First-principles data

Task: estimate the DFT-r2SCAN result for cubic MgO₂ [Pa3̄] (biaxially strained by -2% in the (001) plane).
Answer: strain energy Es 8.134 meV per atom and mean biaxial stress (tension positive) -6.732 GPa

Q: What does DFT-PBEsol give for cubic Rh₂Zr [Fd3̄m]?
A: The bulk elastic modulus is 224 GPa.

Task: estimate the HISS+SOC result for orthorhombic Rh₅W₂Mo [Amm2].
Answer: DOS within ~0.4 eV of EF 0.459 states/eV per atom and excess enthalpy over a mechanical mixture of Amm2 Mo₃Rh₅ and Amm2 W₃Rh₅ -17.55 meV per atom

Q: What does MACE-MPA-0 (machine-learned potential) give for tetragonal ZnMg₄S₄Te [I4̄]?
A: The V/N is 24 Å^3/atom.

Task: estimate the PET-OMat-S+D3(BJ) (machine-learned potential) result for beta-InSe (uniaxial [11̄00] strain of +2%).
Answer: V/N 30 Å^3/atom

Q: What does DFT-r2SCAN give for tetragonal CuMoZr₂ [P4/mmm]?
A: The ρ_calc is 7.891 g cm⁻³, the average nearest-neighbor distance is 2.854 Å, the unit-cell parameter a is 3.370 Å, the unit-cell parameter c is 6.336 Å and the average distance from the Cu site to its 14 nearest neighbors is 3.059 Å.

Q: What does DFT-r2SCAN give for Y2Co3Al [R-3m]?
A: The V/N is 16 Å^3/atom.

Task: estimate the DFT-PBEsol result for orthorhombic CdSiPBi [I2₁2₁2₁] (uniaxial [010] strain of -1.2%) (remark: without LO-TO splitting).
Answer: highest optical phonon frequency at Γ 412 cm-1